Calculations on an O atom (bonded to 4 Zn; 2.94 Å from the defect) at an O vacancy (charge 0; the missing O was bonded to 4 Zn; nearest metals Zn at 1.5 Å, Zn at 1.5 Å, Zn at 1.9 Å, Zn at 2.4 Å and Zn at 3.4 Å) in amorphous Ga-Zn-O with Ga:Zn = 1:5 with DFT (r2SCAN) (remark: not checked against measurements; a learned potential made the glass; with the core hole its sign may differ) yield an initial-state O 1s binding-energy shift (relative to its element's mean in the defect-free film) of 0.14 eV and an initial-state O 1s binding-energy shift (relative to the same atom without the defect) of -0.01 eV.
With DFT (r2SCAN), we obtain for an O atom (bonded to 1 In and 2 Ga; 2.49 Å from the defect) at interstitial H (charge -1; as a hydroxyl; nearest metals Ga at 2.5 Å, Ga at 2.6 Å, In at 2.7 Å, In at 3.2 Å and Ga at 3.2 Å) in amorphous In-Ga-O with In:Ga = 1:2 (remark: not checked against measurements; a learned potential made the glass; metals trap two of the electrons, and in HSE06 such forms are almost never as stable as charge +1; without the cell's charged background, about 0.2 eV higher per unit of positive charge; with the core hole its sign may differ) an initial-state O 1s binding-energy shift (relative to its element's mean in the defect-free film) of 0.49 eV and an initial-state O 1s binding-energy shift (relative to the same atom without the defect) of 0.04 eV.
Calculations on an O atom (bonded to 1 In and 4 Zn; 3.72 Å from the defect) at an O vacancy (charge +2; the missing O was bonded to 2 In and 2 Zn; nearest metals Zn at 1.8 Å, In at 2.6 Å, Zn at 2.6 Å, In at 2.7 Å and In at 3.4 Å) in amorphous InGaZnO_x (In/Ga/Zn molar ratio 2/1/3) with DFT (r2SCAN) (remark: not checked against measurements; a learned potential made the glass; includes a lasting rearrangement of the glass; without the cell's charged background, about 0.2 eV higher per unit of positive charge; with the core hole its sign may differ) yield an initial-state O 1s binding-energy shift (relative to its element's mean in the defect-free film) of 0.39 eV and an initial-state O 1s binding-energy shift (relative to the same atom without the defect) of -0.38 eV.
Calculations on an O atom (bonded to 3 In and 1 Ga; 2.56 Å from the defect) at an O vacancy with one H 2.3 Å away (charge -1; as H on metal; the missing O was bonded to 2 In and 2 Ga; the metals nearest to the vacant site are In at 1.8 Å, Ga at 2.2 Å, In at 2.4 Å, Ga at 2.4 Å and In at 2.8 Å) in amorphous InGaZnO_x (In/Ga/Zn molar ratio 3/2/1) with DFT (r2SCAN) (remark: not checked against measurements; a learned potential made the glass; metals trap two of the electrons, and in HSE06 such forms are almost never as stable as charge +1; without the cell's charged background, about 0.2 eV higher per unit of positive charge; with the core hole its sign may differ) yield an initial-state O 1s binding-energy shift (relative to its element's mean in the defect-free film) of -0.02 eV and an initial-state O 1s binding-energy shift (relative to the same atom without the defect) of -0.22 eV.
With DFT (r2SCAN), we obtain for an O atom (bonded to 1 In, 1 Ga and 1 Zn; 3.45 Å from the defect) at an O vacancy (charge +2; the missing O was bonded to 2 Ga and 1 Zn; nearest metals Zn at 2.2 Å, In at 2.5 Å, Ga at 2.7 Å, Ga at 3.0 Å and Zn at 3.2 Å) in amorphous InGaZnO_x (In/Ga/Zn molar ratio 2/3/1) (remark: not checked against measurements; a learned potential made the glass; without the cell's charged background, about 0.2 eV higher per unit of positive charge; with the core hole its sign may differ) an initial-state O 1s binding-energy shift (relative to its element's mean in the defect-free film) of -0.20 eV and an initial-state O 1s binding-energy shift (relative to the same atom without the defect) of 0.03 eV.
Calculations on an O atom (bonded to 3 In and 1 Zn; 2.78 Å from the defect) at interstitial H (charge -1; as a hydroxyl; nearest metals In at 2.4 Å, In at 2.6 Å, Zn at 2.6 Å, Zn at 2.8 Å and Ga at 2.9 Å) in a-InGaZnO4 (cooling rate 270 K/ps) with DFT (r2SCAN) (remark: not checked against measurements; a learned potential made the glass; it may ionize in a larger cell; metals trap two of the electrons, and in HSE06 such forms are almost never as stable as charge +1; includes a lasting rearrangement of the glass; without the cell's charged background, about 0.2 eV higher per unit of positive charge; with the core hole its sign may differ) yield an initial-state O 1s binding-energy shift (relative to its element's mean in the defect-free film) of -0.27 eV and an initial-state O 1s binding-energy shift (relative to the same atom without the defect) of 0.11 eV.
With DFT (r2SCAN), we obtain for an O atom (of a hydroxyl; neighbours Ga at 1.88 Å (which has 5 O), Ga at 2.07 Å (5 O); H at 0.989 Å; 0.99 Å from the defect) at interstitial H (charge -1; as a hydroxyl; nearest metals Ga at 2.3 Å, Ga at 2.6 Å, Ga at 2.7 Å, Zn at 3.0 Å and Ga at 3.2 Å) in amorphous Ga-Zn oxide (Ga:Zn = 5:1) (remark: not checked against measurements; a learned potential made the glass; metals trap two of the electrons; includes a lasting rearrangement of the glass; without the cell's charged background, about 0.2 eV higher per unit of positive charge; with the core hole its sign may differ) an initial-state O 1s binding-energy shift (relative to its element's mean in the defect-free film) of 0.16 eV and an initial-state O 1s binding-energy shift (relative to the same atom without the defect) of 0.12 eV.
With DFT (r2SCAN), we obtain for an O atom (bonded to 2 In, 1 Ga and 1 Zn; 3.22 Å from the defect) at an O vacancy (charge +2; the missing O was bonded to 1 Ga and 3 Zn; nearest metals Zn at 1.7 Å, Zn at 2.4 Å, Ga at 2.4 Å, Zn at 3.0 Å and Ga at 3.3 Å) in amorphous InGaZnO_x (In/Ga/Zn molar ratio 1/1/2) (remark: not checked against measurements; a learned potential made the glass; includes a lasting rearrangement of the glass; without the cell's charged background, about 0.2 eV higher per unit of positive charge; with the core hole its sign may differ) an initial-state O 1s binding-energy shift (relative to its element's mean in the defect-free film) of 0.28 eV and an initial-state O 1s binding-energy shift (relative to the same atom without the defect) of 0.16 eV.
Calculations on an O atom (bonded to 4 In; 3.47 Å from the defect) at an O vacancy with one H 2.5 Å away (charge -1; as H on metal; the missing O was bonded to 3 In and 1 Zn; the metals nearest to the vacant site are In at 1.6 Å, In at 1.8 Å, Zn at 2.7 Å, In at 2.7 Å and In at 3.3 Å) in amorphous InGaZnO_x (In/Ga/Zn molar ratio 5/1/3) with DFT (r2SCAN) (remark: not checked against measurements; a learned potential made the glass; metals trap two of the electrons, and in HSE06 such forms are almost never as stable as charge +1; without the cell's charged background, about 0.2 eV higher per unit of positive charge; with the core hole its sign may differ) yield an initial-state O 1s binding-energy shift (relative to its element's mean in the defect-free film) of -0.58 eV and an initial-state O 1s binding-energy shift (relative to the same atom without the defect) of 0.03 eV.
With DFT (r2SCAN), we obtain for an O atom (bonded to 4 Ga; to 3 Ga without the defect; 2.59 Å from the defect) at an O vacancy holding two H (charge 0; as two H on metals; the missing O was bonded to 3 Ga; nearest metals Ga at 1.8 Å, Ga at 1.9 Å, Ga at 2.0 Å, Ga at 2.8 Å and Ga at 3.2 Å) in amorphous Ga2O3 (a-Ga2O3) (remark: not checked against measurements; a learned potential made the glass; with the core hole its sign may differ) an initial-state O 1s binding-energy shift (relative to its element's mean in the defect-free film) of 0.15 eV and an initial-state O 1s binding-energy shift (relative to the same atom without the defect) of 0.29 eV.
With DFT (r2SCAN), we obtain for an O atom (bonded to 4 In; 3.13 Å from the defect) at interstitial H (charge -1; as a hydroxyl; nearest metals Ga at 2.6 Å, In at 2.7 Å, In at 2.7 Å, In at 2.8 Å and Ga at 3.0 Å) in amorphous In-Ga oxide (In:Ga = 2:1) (remark: not checked against measurements; a learned potential made the glass; it may ionize in a larger cell; metals trap two of the electrons, and in HSE06 such forms are almost never as stable as charge +1; without the cell's charged background, about 0.2 eV higher per unit of positive charge; with the core hole its sign may differ) an initial-state O 1s binding-energy shift (relative to its element's mean in the defect-free film) of 0.19 eV and an initial-state O 1s binding-energy shift (relative to the same atom without the defect) of -0.14 eV.
Calculations on an O atom (neighbours In at 2.06 Å (which has 6 O), In at 2.07 Å (6 O), In at 2.08 Å (6 O); 3.86 Å from the defect) at an O vacancy holding one H (charge -1; as H on metal; the missing O was bonded to 1 In and 3 Zn; nearest metals Zn at 1.9 Å, Zn at 2.1 Å, Zn at 2.1 Å, In at 2.2 Å and Zn at 3.1 Å) in amorphous In-Zn oxide (In:Zn = 1:3) with DFT (r2SCAN) (remark: not checked against measurements; a learned potential made the glass; it may ionize in a larger cell; metals trap two of the electrons, and in HSE06 such forms are almost never as stable as charge +1; without the cell's charged background, about 0.2 eV higher per unit of positive charge; with the core hole its sign may differ) yield an initial-state O 1s binding-energy shift (relative to its element's mean in the defect-free film) of -0.62 eV and an initial-state O 1s binding-energy shift (relative to the same atom without the defect) of -0.64 eV.
Calculations on an O atom (bonded to 1 In and 3 Ga; to 3 Ga without the defect; 2.55 Å from the defect) at an O vacancy holding two H (charge +2; as one H on metal and a hydroxyl; the missing O was bonded to 1 In and 2 Ga; nearest metals Ga at 1.8 Å, Ga at 1.9 Å, In at 2.3 Å, Ga at 3.1 Å and Ga at 3.3 Å) in amorphous In-Ga-O with In:Ga = 1:5 with DFT (r2SCAN) (remark: not checked against measurements; a learned potential made the glass; without the cell's charged background, about 0.2 eV higher per unit of positive charge; with the core hole its sign may differ) yield an initial-state O 1s binding-energy shift (relative to its element's mean in the defect-free film) of 0.27 eV and an initial-state O 1s binding-energy shift (relative to the same atom without the defect) of 0.44 eV.
With DFT (r2SCAN), we obtain for an O atom (bonded to 2 In and 2 Zn; 3.75 Å from the defect) at interstitial H (charge -1; as a hydroxyl; nearest metals Zn at 2.2 Å, In at 2.3 Å, In at 2.4 Å, In at 2.6 Å and Zn at 2.7 Å) in amorphous In-Zn oxide (In:Zn = 2:1) (remark: not checked against measurements; a learned potential made the glass; it may ionize in a larger cell; metals trap two of the electrons, and in HSE06 such forms are almost never as stable as charge +1; includes a lasting rearrangement of the glass; without the cell's charged background, about 0.2 eV higher per unit of positive charge; with the core hole its sign may differ) an initial-state O 1s binding-energy shift (relative to its element's mean in the defect-free film) of -0.14 eV and an initial-state O 1s binding-energy shift (relative to the same atom without the defect) of 0.09 eV.
With DFT (r2SCAN), we obtain for an O atom (bonded to 1 In and 3 Zn; 3.23 Å from the defect) at an O vacancy (charge 0; the missing O was bonded to 1 In and 2 Zn; nearest metals Zn at 1.6 Å, Zn at 1.6 Å, In at 1.8 Å, In at 3.1 Å and In at 3.6 Å) in amorphous In-Zn-O with In:Zn = 5:1 (remark: not checked against measurements; a learned potential made the glass; with the core hole its sign may differ) an initial-state O 1s binding-energy shift (relative to its element's mean in the defect-free film) of 0.09 eV and an initial-state O 1s binding-energy shift (relative to the same atom without the defect) of 0.07 eV.
With DFT (r2SCAN), we obtain for an O atom (bonded to 4 In; 3.55 Å from the defect) (the higher in shift of 2 such) at interstitial H (charge +1; as a hydroxyl; nearest metals In at 2.4 Å, In at 2.4 Å, In at 2.8 Å, In at 2.9 Å and In at 2.9 Å) in amorphous In-Ga-O with In:Ga = 3:1 (remark: not checked against measurements; a learned potential made the glass; without the cell's charged background, about 0.2 eV higher per unit of positive charge; with the core hole its sign may differ) an initial-state O 1s binding-energy shift (relative to its element's mean in the defect-free film) of 0.71 eV and an initial-state O 1s binding-energy shift (relative to the same atom without the defect) of 0.21 eV.